Simulation summary

| compound | case | functional | remark | net GPC (Rh, 400 °C) [atoms/nm²] |
|---|---|---|---|---|
| thermal ALD of Rh on Rh(111) from Rh(EtCp)(cod), then chd | doses: 10 Pa for 2 s then 100 Pa for 10 s, with 5 s purges, chd: 1,3-cyclohexadiene, cod: 1,5-cyclooctadiene | a mean-field microkinetic model on RPBE//rev-vdW-DF2 (worse than guessing on published processes) | this model missed its lab check; the model has no sink for the precursor's carbon, so any that stays limits growth; no growth of Rh, with solid C favoured; that may be false, as this functional puts deposition too far uphill | 0.00 |